Simulation summary

1. La-Ir-Ga compound La2IrGa10 (I4/mmm), (116) surface plane, outermost layer Ga, subsurface 3 Ga: DFT (r2SCAN) outer atoms move out from slab middle (Ga) 0.01 Å
2. Sr-Ca-Au compound SrCaAu4 (P6/mmm), (0001) surface plane, outermost layer half a plane of Sr, subsurface 2 Au: DFT (r2SCAN) tensile surface stress averaged over directions 0.0 N/m
3. NiAs-type scandium monotelluride, (10-11) surface plane, outermost layer half a plane of Sc, subsurface Te: r2SCAN+rVV10 surface energy 0.97 J/m²
4. Ba2TmCu3O7 (Pmmm), (010) surface, ending in Cu3O4 over Ba2TmO3 and, on the other side, ending in Ba2TmO3 over Cu3O4: DFT (r2SCAN) mean surface energy 1.17 J/m², mean tensile surface stress averaged over directions 2.6 N/m
5. Hg2AgBS4 (Pmn21), Li_Hg, growth conditions most conducive to defect formation: r2SCAN with HSE06 band edges formation energy with Fermi level at valence band top (charge +1) 0.19 eV, formation energy with Fermi level at valence band top (charge -1) 0.93 eV
6. CdGeAsP (Cc), Tm on Cd's site, in the growth that favours it most: r2SCAN with HSE06 band edges (remark: further charges may be stable) formation energy with Fermi level at valence band top (charge +1) 1.30 eV, formation energy with Fermi level at valence band top (charge 0) 2.32 eV
7. SrAg2SiSe4 (I222), (001) surface, ending in Ag over 2 Se, from the bulk band edges: hybrid DFT (HSE06) ionization potential 4.71 eV
8. D019 GaMn3, (10-11) surface plane, outermost layer 2 Mn, subsurface MnGa: DFT (r2SCAN) moment within spheres of topmost atoms (Mn) 3.98 μB
9. D023 MnPd3 (I4/mmm), neutral Mn vacancy, Mn-rich: DFT (r2SCAN) defect formation energy 2.72 eV
10. AgInTe2 (silver indium ditelluride) (I-42d), In_Te: hybrid DFT (HSE06) transition level above valence band (+1/0) 0.50 eV, transition level below conduction band (+1/0) 0.49 eV, transition level above valence band (0/-1) 0.83 eV, transition level below conduction band (0/-1) 0.16 eV
11. lanthanum zinc oxide (La2ZnO4) (C2/m), (001) surface plane, outermost layer O, subsurface La, from the bulk band edges: hybrid DFT (HSE06) electron affinity 1.76 eV
12. InGaZnO4 (indium gallium zinc oxide) (P2/m), Al_Ga–Mg_Zn pair, chemically ordered alloy: hybrid DFT (HSE06) (remark: shallow levels aren't counted) only stable charge 0 e
13. barium strontium cobalt oxide (BaSr3Co4O12) (P1), (011) surface plane, outermost layer BaSr, subsurface 2 O and, on the other side, outermost layer 2 Sr, subsurface 2 O: r2SCAN+U mean surface energy 0.67 J/m², mean tensile surface stress averaged over directions 1.0 N/m
14. GaAl3N4 (Pmn21), N vacancy, site 4b at 0.24 0.66 0.38, in the growth that favours it most: r2SCAN with HSE06 band edges formation energy with Fermi level at valence band top (charge +3) -1.13 eV, formation energy with Fermi level at valence band top (charge +2) -0.40 eV, formation energy with Fermi level at valence band top (charge +1) 0.48 eV, formation energy with Fermi level at valence band top (charge 0) 4.38 eV, formation energy with Fermi level at valence band top (charge -1) 8.84 eV, formation energy with Fermi level at valence band top (charge -2) 13.93 eV
15. rutile germanium oxide, N_O–Si_Ge pair: hybrid DFT (HSE06) binding energy (positive if they attract) (Fermi level at mid-gap) 0.07 eV, binding energy (positive if they attract) (Fermi level at the conduction band's bottom) -0.13 eV, binding energy (positive if they attract) (between neutral defects) 0.07 eV
16. InVI4 (C2/m): r2SCAN+U+rVV10 magnetisation 0.13 T, spin polarisation at Fermi level -11 %